DFT results

RPBE gives the bcc tungsten Σ17(223)[1-10] symmetrical tilt grain boundary (remark: not checked against measurements) a work of separation of 4.63 J/m².
DD-r2SCAN gives V_O-V_O in rhombohedral LaAlO3 (R-3c) (most stable configuration of each charge state) (remark: a doubtful electronic state; its two charges lie on unlike sites or axes; not checked against measurements) a transition level above valence band (+2/+1) of 4.23 eV.
ωB97M-V//ωB97X-D3(BJ) gives the SiBr3Cl···AlBrCl2 product complex formed by gas-phase ligand exchange between SiBr4 and AlCl3 (singlet state) (remark: not checked against measurements) an enthalpy at 298 K relative to the separated reactants of -36.6 kJ/mol.
r²SCAN predicts that an In atom (neighbours O at 2.05, 2.11, 2.15, 2.17 and 2.21 Å; nearest metal Zn at 2.99 Å; 2.37 Å from the defect) at an O vacancy (charge +2; the missing O was bonded to 3 In and 2 Zn; nearest metals Zn at 2.2 Å, In at 2.4 Å, In at 2.4 Å, Zn at 2.4 Å and In at 2.6 Å) in a-In-Zn-O (cation ratio In:Zn = 1:2) (remark: not checked against measurements; a learned potential made the glass; without the cell's charged background, about 0.2 eV higher per unit of positive charge; with the core hole its sign may differ) has an initial-state In 1s binding-energy shift (relative to its element's mean in the defect-free film) of 0.27 eV and an initial-state In 1s binding-energy shift (relative to the same atom without the defect) of 0.49 eV.
RPBE predicts that P substituting for Al at the (112)[1-10] symmetric tilt grain boundary in θ-CuAl2 (one solute atom per 0.83 nm²) (remark: not checked against measurements; the fracture surfaces are metastable) has a Rice-Wang change in the work of separation per solute atom (negative if embrittling) (solute left where the cleavage finds it) of -1.12 eV.
HSE predicts that a Ti_i center in alpha-Sb2Te3 (remark: this charge state isn't settled) has a distance from the Ti atom to its nearest neighbour, Te (charge +3) of 2.80 Å and a distance from the Ti atom to its nearest neighbour, Te (charge +2) of 2.89 Å.
B2GP-PLYP-D3(BJ)//ωB97X-D3(BJ) predicts that the gas-phase dissociative ionization e⁻ + TiF4(thf) → TiF3(thf)⁺ + F + 2 e⁻ (thf: tetrahydrofuran) (remark: not checked against measurements) has a thermochemical threshold energy at 0 K of 12.00 eV.
HSE06 on r2SCAN geometries gives a Ga atom (bonded to 4 O; 2.37 Å from the defect) at interstitial H (charge -1; as a hydroxyl; nearest metals Ga at 2.4 Å, Zn at 2.4 Å, Ga at 2.7 Å, Ga at 2.9 Å and Ga at 2.9 Å) in amorphous Ga-Zn oxide (Ga:Zn = 2:1) (remark: such values missed their lab check; a learned potential made the glass; metals trap two of the electrons, and in HSE06 such forms are almost never as stable as charge +1; includes a lasting rearrangement of the glass) a quadrupole coupling C_Q of ⁷¹Ga of 17.2 MHz.
HSE predicts that Sn on Hf's site in HfSiO4 (I41/amd) (in its lowest form at each charge) (remark: not checked against measurements) has a transition level above valence band (+1/0) of 0.06 eV, a pressure coefficient of the transition level's height above the valence band (+1/0) of -8 meV/GPa and a pressure coefficient of the transition level's depth below the conduction band (+1/0) of 33 meV/GPa.
LAK on r2SCAN geometries predicts that an H atom (neighbours Ga at 1.81 Å (which has 4 O), In at 1.95 Å (5 O); nearest O at 2.40 and 2.47 Å) at interstitial H (charge -1; as H on metal; nearest metals Ga at 1.8 Å, In at 2.0 Å, Zn at 2.4 Å, In at 2.5 Å and Ga at 2.8 Å) in amorphous mixed oxide of indium, gallium and zinc in the atomic proportions 3:2:1 (remark: such values missed their lab check, which had only other elements; a learned potential made the glass; usually not the lowest form at this charge; includes a lasting rearrangement of the glass) has a quadrupole coupling C_Q of ²H of 0.060 MHz and a field-gradient asymmetry η of 0.12.
rev-vdW-DF2//r2SCAN+rVV10 gives the reaction O-H* + Hf(MeCp)2Me(OMe) → O-Hf(MeCp)2(OMe)* + CH4 (Hf(MeCp)2Me(OMe) = methoxo(methyl)bis(methylcyclopentadienyl)hafnium) at a full inhibitor layer of bis(dimethylamino)dimethylsilane (bound by SiMe2(NMe2)2 + H* → SiC4H12N* + C2H7N; 1.7 per nm²), less one molecule per cell, on a-HfO2 with a surface OH coverage of 6.7 per nm² (surface cell area 1.19 nm²) (remark: not checked against measurements; a spectator ligand has slipped on or left its metal; one patch of a glass that a learned potential made) a transition-state energy (relative to the separated reactants) of 0.55 eV, an activation barrier (from the adsorbed state) of 1.78 eV, a shift of the transition-state energy by the inhibitor (inhibited less uninhibited surface, each at its best site) of 0.95 eV, a reaction energy (from the separated reactants to the adsorbed products) of -1.78 eV and a reaction energy (from the separated reactants to the separated products) of -1.57 eV.
ωB97M-V//ωB97X-D3(BJ) gives the reactant complex of the gas-phase protolysis Rh(Me-amd)(CO)2 + HI → RhI(CO)2 + HMe-amd (singlet; HMe-amd: N,N'-dimethylacetamidine, Me-amd: N,N'-dimethylacetamidinate) (remark: not checked against measurements) an enthalpy at 298 K relative to the separated reactants of -29.4 kJ/mol.
ωB97M-V/SMD//B3LYP-D4 gives the transition state in the aqueous oxidation of the Ge-Ge bond of GeH2(GeH3)-GeH3 (a cluster model of germanium) by peracetic acid with HF (3 further explicit waters, etchant at 1 mol/L, its parts already together, one-step oxidation; at this point: 2 Ge-O bonds form, Ge-Ge breaks, O-O breaks and H transfer) (remark: probably too high, as this functional overestimates saddles with a long O-O bond) a Ge-Ge Wiberg bond order (bond to the leaving group) of 0.73, an intrinsic atomic orbital charge on the central Ge of 0.25 e, an intrinsic atomic orbital charge on the leaving Ge of 0.36 e and a Ge-O Wiberg bond order (forming bond) of 0.23.
harmonic transition-state theory on RPBE//rev-vdW-DF2 gives the reaction Rh(C2H4)2(Cp)* + O* → Rh(C2H4)2* + cyclo[CH(O)CHCHCHCH]* on Rh(111) (remark: the barrier may be too low, as DFT didn't follow the whole path; a lower minimum lies just before the saddle; only an estimate, as no saddle converged) a log10 of the forward rate constant in s⁻¹ (200 °C, per site at unit coverages) of -1.5, a log10 of the forward rate constant in s⁻¹ (300 °C, per site at unit coverages) of 1.0 and a log10 of the forward rate constant in s⁻¹ (400 °C, per site at unit coverages) of 2.8.
r²SCAN predicts that the Σ27 (115)[1-10] symmetric tilt grain boundary in CsCl-type NiAl has a radius of the largest interstitial hole, to the nearest nucleus of 2.03 Å.
HSE predicts that a C_Si center in low quartz (SiO2) (net spin moment: 1 μB for charge +1, 0 μB for charge 0) (remark: such energies were too low in their lab check) has a vertical emission energy if radiative (electron capture at charge +1) of 4.08 eV and a vertical photoionization energy (hole release from charge +1) of 3.74 eV.
r²SCAN predicts that 4H-SiC:P (P63mc, [P] = 1.0×10²¹ cm⁻³, 2.08% of Si sites) (periodic array of neutral dopants, site beside 4 C (quasi-cubic), at the undoped r2SCAN lattice, site symmetry 3m) (remark: not checked against measurements; another form is close in energy, and other methods may prefer it) has a change from spin-orbit coupling in the Fermi level's depth in the band (undoped host with as many electrons in rigid bands) of 0.000 eV.
RPBE//rev-vdW-DF2 predicts that the reaction Mo((CH3)3CN)2(N(CH3)2)(NH3)* → Mo((CH3)3CN)2(NH3)* + N(CH3)2* on Mo/N-terminated β-Mo2N(001) (remark: the program warned about an electronic state; the barrier may be too low, as DFT didn't follow the whole path) has an activation barrier from the adsorbed reactant of 0.78 eV.
r²SCAN predicts that a N_O center in ZnO (charge -1, C3v symmetry, atom: the defect's N, with 4 Zn as neighbours) has an on-site force constant (stiffest axis, with all other atoms held) of 18.9 eV/Å², an on-site force constant (middle axis, with all other atoms held) of 18.8 eV/Å² and an on-site force constant (softest axis, with all other atoms held) of 17.5 eV/Å².
HSE06 on r2SCAN geometries predicts that a Zn atom (bonded to 5 O; 2.88 Å from the defect) at interstitial H (charge -1; as a hydroxyl; nearest metals Zn at 2.4 Å, Zn at 2.4 Å, Zn at 2.4 Å, Zn at 2.9 Å and Zn at 3.0 Å) in amorphous form of InGaZnO4 (remark: such values missed their lab check; a learned potential made the glass; metals trap two of the electrons, and in HSE06 such forms are almost never as stable as charge +1; includes a lasting rearrangement of the glass) has a quadrupole coupling C_Q of ⁶⁷Zn of -17.3 MHz.
ωB97M-V/SMD//B3LYP-D4 predicts that the H2O2 + SiH(OH)2(GeH3) reaction yielding H2O + SiH(OH)2(OGeH3) in water (1 mol dm⁻³ in pure water, undissociated forms, no explicit solvent) (remark: checked against only a few measurements) has a Gibbs energy of reaction at 25 °C of -474.8 kJ/mol and an electronic energy of reaction of -488.8 kJ/mol.
PBE0-D3(BJ)//ωB97X-D3(BJ) predicts that an intermediate of the gas-phase reaction Mo(MeCp)(CO)2(NO) + Si(NH2)4 → Mo(NH2)(CO)2(NO) + Si(NH2)3(cyclo[C(CH3)CHCHCHCH]) (singlet, with both the old and the new bonds; second reactant: a molecular model of an amino group; surface modeled: silicon nitride) (remark: not checked against measurements) has an enthalpy at 298 K relative to the separated reactants of 117.5 kJ/mol.
RPBE//rev-vdW-DF2 predicts that NH3* → NH2* + H* on Mo(321) precovered with 9.0 C/nm² (supercell area of 1.11 nm²) (remark: the surface itself rearranges; the layer rearranges into a higher form than its reference, and a lower one may exist; the search may have missed a lower arrangement of the layer; may include a further rebuilding of the surface) has a reverse activation barrier from the separately adsorbed products of 1.52 eV.
r2SCAN+rVV10 predicts that a 3-layer stack of BN in Ab Ca Ab stacking (sites lettered from the bottom, anions in capitals) has a lattice constant (fixed at the lone layer's) of 2.498 Å, an electrostatic potential step (vacuum above minus below) of 0.0 mV and an out-of-plane 2D polarization (positive upward) of 0.000 pC/m.
GGA-PBEsol gives the band of the bend of SiH bonded to Ge and two Si (2 modes per cell) at the reacting site after the step Si2H6(g) → Si2H5* + H* (at the two atoms of one dimer (bare Si and bare Ge)) on Si (001) (2×1 phase, H-capped elsewhere) (2.4 nm² surface cell) (remark: the product may have lower forms) a harmonic wavenumber (intensity-weighted mean) of 586 cm-1.
HISS gives N on O's site in amorphous In-Zn oxide (In:Zn = 2:1) (at an O site originally bonded to Zn at 1.87 Å, In at 2.04 Å, Zn at 2.05 Å, Fermi level at the conduction band minimum, against ½N2 and ½O2) (remark: a learned potential made the glass; not checked against measurements, and a related check on crystals missed; a single hole may be bound too weakly; one site in one model) a formation energy (charge 0) of 4.54 eV.
PBEsol ΔSCF on r2SCAN+rVV10 geometries gives an N atom (bonded to 2 C and Si, and to Ru of the surface; one of 2 alike) of intact adsorbed SiMe2(NMe2)2 on adsorbate-free Ru (0001) facet (adsorbate coverage of 0.99 per nm²) (remark: not checked against measurements) a core-level N 1s binding-energy shift (relative to N bonded to 2 C and Si in gaseous SiMe2(NMe2)2, after adding the adsorbate-free surface's work function) of 1.14 eV.
LAK on r2SCAN geometries predicts that the 3C polytype of SiC (F-43m) with phosphorus substituting for 3.12% of the silicon at a dopant density of 1.5×10²¹ cm⁻³ (non-SOC calculation, ordered array of neutral impurities, host at its undoped r2SCAN lattice constants) (remark: not checked against measurements) has a number of free electrons per dopant of 1.
r2SCAN+rVV10 predicts that HfCl4 adsorbed on a full inhibitor layer of butanethiol (bound by BuSH → C4H9S* + H*; 2.5 per nm²) on clean TiC(100) surface (surface cell area 1.21 nm²) has a shortest distance from the molecule's Cl to the surface's Ti of 2.68 Å, a shortest distance from the molecule's Hf to the surface's C of 2.16 Å, a height of the precursor's Hf above the undisturbed layer's top heavy atom of -2.2 Å and a net Bader charge of the adsorbed molecule of -0.48 e.
r²SCAN predicts that a Si_N center in AlN (net spin moment: 2 μB for charge +3, 3 μB for charge +2) (remark: one charge is never the lowest (negative U); the spin is unsure; this method missed its lab check) has a transition level above valence band (+3/+2) of 0.76 eV and a transition level below conduction band (+3/+2) of 4.14 eV.
scalar-relativistic PBE0 gives a neutral Ca atom interacting with a neutral La atom in vacuum (lowest-energy electronic solution found, head-on encounter, energy as E_CM) (remark: not checked against measurements) a distance of closest approach (at 1 eV) of 2.347 Å, a distance of closest approach (at 3 eV) of 2.088 Å, a distance of closest approach (at 10 eV) of 1.781 Å, a distance of closest approach (at 30 eV) of 1.478 Å, a distance of closest approach (at 100 eV) of 1.145 Å and a distance of closest approach (at 300 eV) of 0.867 Å.
HSE06 on r2SCAN geometries predicts that a Ga atom (neighbours O at 1.82, 1.84 and 1.88 Å; nearest metal Ga at 2.85 Å; 1.9 Å from the defect) with the most spin in its sphere at an O vacancy (charge +1; the missing O was bonded to 3 Ga; nearest metals Ga at 1.7 Å, Ga at 1.9 Å, Ga at 2.2 Å, Ga at 3.4 Å and Ga at 3.5 Å) in amorphous mixed oxide of indium, gallium and zinc in the atomic proportions 1:3:2 (remark: not checked against measurements; a learned potential made the glass; this method's Ga and In couplings were 30 to 70% too small in two measured radicals; the isotropic part lacks core polarization; this form is never the stable one in HSE06) has an isotropic ⁶⁹Ga hyperfine coupling of 1452 MHz, a principal ⁶⁹Ga hyperfine value (smallest in size) of 1383 MHz, a principal ⁶⁹Ga hyperfine value (middle in size) of 1387 MHz and a principal ⁶⁹Ga hyperfine value (largest in size) of 1588 MHz.